Simulation summary

Ra4CmIr3O12 (C2/m); r2SCAN; nearest-neighbour bond length d(Ir–O) 1.94 Å; closest curium–oxygen separation 2.26 Å; nearest-neighbour bond length d(Ra–O) 2.93 Å
Sr4AsCl5 (C2/m); r2SCAN+rVV10 shifted to the HSE06 gap; RI at 589 nm (vibration direction 20° from a) 1.98; principal refractive index at 589 nm (axis inclined 13° to c) 2.00; refractive index along the b axis at 589 nm 2.03
K3I2Br (Immm); HSE06; calculated electronic band gap 5.01 eV
Ti2Ta4Nb5 (P-1); r2SCAN; mean Ti Bader volume 12.0 Å³; mean Ta Bader volume 20.2 Å³; mean Nb Bader volume 18.3 Å³
Mg2WMoO6 (P21/c); r2SCAN+U shifted to the HSE06 gap; calculated absorption edge offset above Eg 0.37 eV; threshold energy for direct absorption of 10 per micrometer 2.27 eV; absorption coefficient at 589 nm from direct transitions 3.0 per μm; ideal solar conversion efficiency of a 0.5 micron thick PV cell without phonon-assisted absorption 22.1 %
PrFeGe3 (I4mm); r2SCAN; shear elastic modulus 50.5 GPa; Young's modulus 127 GPa; Poisson's ratio 0.26; volumetric mass density 7.29 g/cm^3; incompressibility K 86.9 GPa; A^U 0.13
TlBi2NiO6 (R3); r2SCAN+U; conduction-band effective mass 2.00 m₀
YbTl (Pm-3m); r2SCAN; density of electronic states at εF 0.71 per eV per atom
Hf2ZrZn (P2/m); r2SCAN; real part of the dielectric constant at a wavelength of 633 nm 3.0; ε″(633 nm) 24
YCo2BP (I4mm); r2SCAN; nearest-neighbour bond length d(Co–B) 2.02 Å; nearest-neighbour bond length d(Co–P) 2.19 Å; nearest-neighbour bond length d(Y–P) 2.88 Å
La2FeRu2 (Immm); r2SCAN; La 5d PDOS per atom integrated over occupied states 2.2; band center ε_5d − EF of occupied La states -2.20 eV; La 4f PDOS per atom integrated over occupied states 0.2; band center ε_4f − EF of occupied La states -1.51 eV; Fe 3d PDOS per atom integrated over occupied states 6.5; band center ε_3d − EF of occupied Fe states -3.07 eV
Ba2IrZnN (P4/mmm); r2SCAN+rVV10; Fermi-level DOS projected onto Ba 5d orbitals (per eV per Ba atom) 0.54; Fermi-level DOS projected onto Ir 5d orbitals (per eV per Ir atom) 0.31; Fermi-level DOS projected onto Zn 3d orbitals (per eV per Zn atom) 0.004; Fermi-level DOS projected onto N 2p orbitals (per eV per N atom) 0.12